First-principles data

r²SCAN+SOC gives ZnRu2Nb (No. 71) a density of electronic states g(E) within roughly 0.4 eV on either side of the Fermi level of 0.783 states/eV per atom.

HSE gives the (110) surface of Ba2AuP (Fm-3m) (8.3 Å film) an electron affinity (EA) of 2.43 eV.

SCAN+rVV10 predicts that ReK2RbO4 (No. 82) (remark: doubtful) has a harmonic average of the effective mass of holes over crystal directions of 4.807 m₀.

HISS gives a (100) slab of tetragonal KBH4 (11.6 Å film) (remark: doubtful: it includes the strain energy of another functional's geometry) a surface energy of 0.22 J/m².

HISS+SOC gives a (100) slab of GaPt2Sc2 (No. 71) (4.2 Å film) a computed E_gap of 0.00 eV.

optPBE-vdW gives Al2CuMo5 (No. 115) a density of electronic states g(E) within roughly 0.4 eV on either side of the Fermi level of 0.642 states/eV per atom.

r²SCAN+D3(BJ) gives a sheet of NbMo3S4Se4 (Cm) (1 layer) a WF of 5.75 eV.

SCAN predicts that neutral V_S (site 1 of 2) in SnPb3S2Se2 (No. 25) (32-atom cell, from the pure elements) (remark: doubtful: it includes the strain energy of another functional's geometry) has an E_f of 2.15 eV.

GGA-PBEsol predicts that Co substituting for Ni in Sr2NiSi3 (Pmm2) (1 in 4) has a density of electronic states g(E) within roughly 0.4 eV on either side of the Fermi level of 0.460 states/eV per atom.

r²SCAN predicts that Cd2Ge2P3As (C2) has a computed E_gap of 0.93 eV.

WC predicts that the (110) surface of TiNi3Zn2 (P4/mmm) (7.7 Å film) has a WF of 4.05 eV.

DFT-LDA gives a (11-20) slab of ZnHgCdTe3 (No. 156) (4.5 Å film) a VBM depth below vacuum of 5.49 eV.

HSE gives a (001) slab of PtY2 (No. 62) (4.4 Å film) (remark: doubtful: it includes the strain energy of another functional's geometry) a surface energy of 0.77 J/m².

r²SCAN+D3(BJ)-ATM gives Ca substituting for La in LaYPt2 (Amm2) (1 in 6) a density of electronic states g(E) within roughly 0.4 eV on either side of the Fermi level of 0.623 states/eV per atom.

r²SCAN predicts that the (110) surface of MnPd3Al4 (P4/mmm) (6.3 Å film) (remark: doubtful) has a WF of 4.74 eV.

HSE predicts that the (100) surface of Cs2TlVSe4 (I-42m) (12.7 Å film) has an electron affinity (EA) of 3.44 eV.

r²SCAN predicts that a (10-10) slab of Cu2AuY3Mg3 (No. 189) (19.2 Å film) has a density of electronic states g(E) within roughly 0.2 eV on either side of the Fermi level of 0.860 states/eV per atom.

MGGAC gives the (100) surface of WPt2Ni (I4/mmm) (7.6 Å film) a density of electronic states g(E) within roughly 0.2 eV on either side of the Fermi level of 0.623 states/eV per atom.

r²SCAN gives neutral V_K in PdKRbBr4 (No. 47) (28-atom cell, from the pure elements) an E_f of 4.75 eV.

DFT-LDA gives a 2D form of Sn2NbS6 (No. 12) (1 layer) a computed E_gap of 0.00 eV.

GGA-PBEsol gives Hf2NbWC4 (C2/m) an E_f of -0.68 eV per atom.

r²SCAN+rVV10 gives a (110) slab of Mn5VNb4 (No. 123) (8.5 Å film) (remark: doubtful: the cells may be in different spin or electronic states, so their differences needn't come from the stated change) a WF of 4.52 eV.

PET-MAD-S 1.6 (machine-learned potential) gives neutral Zn_i in AlZnMg6 (No. 12) (32-atom cell, from the pure elements) an E_f of 0.85 eV.

B3LYP predicts that neutral V_Ba (9-fold site) in Cu2Mg2Ba3Sb4 (No. 164) (44-atom cell) (remark: doubtful: the run may have ended in a false, metastable or unconverged electronic or spin state) has a net μ_spin per cell of 0.000 Bohr magnetons and a highest spin magnetic moment among all atomic sites of 0.042 Bohr magnetons.

HSE predicts that neutral B_i in Al2CuNi2Ti (No. 38) (24-atom cell) has a density of electronic states g(E) within roughly 0.4 eV on either side of the Fermi level of 0.448 states/eV per atom.

r²SCAN predicts that a (001) slab of NaO4I (No. 15) (5.9 Å film) has a surface energy of 0.25 J/m².

r²SCAN gives SnAg8 (No. 139) a bulk elastic modulus of 96 GPa.

mBEEF gives Bi_Te (site 1 of 3) in Zn3HgTe4 (No. 31) (1 in 16) (remark: doubtful: it includes the strain energy of another functional's geometry) an energy of substitution of 1.84 eV.

GGA-PBEsol gives a (100) thin film of Ni2PtCo3 (about 11 Å thick (on the ordered crystal's own axes), with Pd for the outermost Ni) an average nearest-neighbor distance ⟨d_NN⟩ of 2.427 Å, a geometric thickness (center to center of the outermost atoms) of 10.28 Å and a minimum distance d_min from a substitution site to any atom in the rest of the slab of 2.499 Å.

r²SCAN predicts that the (110) surface of Sr3CaS4 (P4/mmm) (5.9 Å film) has an electron affinity (EA) of 1.60 eV.

GGA-PBEsol predicts that Al2GaIn3P6 (No. 8) (remark: doubtful) has an average electron effective mass of 0.13 m₀.

HLE17 gives a (001) thin film of Al2IrSc (about 14 Å thick (on the ordered crystal's own axes)) a WF of 4.71 eV.